Simulation summary

Crystal	Space group	Method	Remark	Result
L12 PdAu3	Pm-3m	SCAN	-	DOS within ~0.2 eV of EF 0.349 states/eV per atom; mean Fermi speed 9.088 10⁵ m/s
B2 TiRu	-	DFT-PBE	-	DOS within ~0.2 eV of EF 0.256 states/eV per atom; mean Fermi speed 7.064 10⁵ m/s
LiIn	Pm-3m	revPBE+D3(BJ)	-	DOS within ~0.2 eV of EF 0.283 states/eV per atom; mean Fermi speed 12.66 10⁵ m/s
HfZrC2	P4/mmm	DFT-PBE	-	DOS within ~0.2 eV of EF 0.141 states/eV per atom; Voigt–Reuss–Hill shear modulus 172.8 GPa; E_VRH 415.4 GPa; C11 456.1 GPa; C12 135.7 GPa; C13 103.9 GPa
rhombohedral Bi	-	DFT-PBEsol	doubtful	DOS within ~0.2 eV of EF 0.066 states/eV per atom
Ti2SiGe	Pmmm	WC	-	DOS within ~0.2 eV of EF 0.578 states/eV per atom
NbW2	I4/mmm	DFT-PBEsol	-	DOS within ~0.2 eV of EF 0.392 states/eV per atom; mean Fermi speed 8.388 10⁵ m/s; Drude ħω_p (rms average over x, y and z) 7.135 eV; intraband plasma frequency ωp (E ∥ ab) 7.327 eV; intraband plasma frequency ωp (E ∥ c) 6.734 eV; direction-averaged ρλ 9.197 10⁻¹⁶ Ω m²
TiWN2	P3m1	DFT (LDA)	-	DOS within ~0.2 eV of EF 0.243 states/eV per atom; mean Fermi speed 2.498 10⁵ m/s